Simulation summary

[DFT-r2SCAN] α-quartz SiO2 (P3221), As on Si's site next to C on O's site, in its lowest form at each charge (remark: the supercell may bias an open shell's anisotropy; not checked against measurements): lowest principal value of the elastic dipole (positive if it expands the crystal) (charge 0) = -4.7 eV, middle principal value of the elastic dipole (positive if it expands the crystal) (charge 0) = 8.3 eV, highest principal value of the elastic dipole (positive if it expands the crystal) (charge 0) = 15.1 eV
[DD-r2SCAN] sapphire (aluminum oxide), C_O-Zn_Al associate, most favourable atomic arrangement for each defect charge (remark: not checked against measurements): lowest principal value of the elastic dipole (positive if it expands the crystal) (charge +1, Fermi level at the valence band top) = 5.6 eV, middle principal value of the elastic dipole (positive if it expands the crystal) (charge +1, Fermi level at the valence band top) = 14.3 eV, highest principal value of the elastic dipole (positive if it expands the crystal) (charge +1, Fermi level at the valence band top) = 24.9 eV
[DFT-r2SCAN] 4H-silicon carbide, Be_Si-Ti_Si associate, most favourable atomic arrangement for each defect charge (remark: the spin is unsure; not checked against measurements): lowest principal value of the elastic dipole (positive if it expands the crystal) (charge 0) = 2.5 eV, middle principal value of the elastic dipole (positive if it expands the crystal) (charge 0) = 5.6 eV, highest principal value of the elastic dipole (positive if it expands the crystal) (charge 0) = 8.8 eV